[r2SCAN+SOC] Ca2IrRhZn4 (Amm2) (remark: doubtful: the cell and its end members may not have kept one structure): energy of mixing from CaRhZn2 and CaIrZn2 in the Cmcm structure = -1.831 meV/atom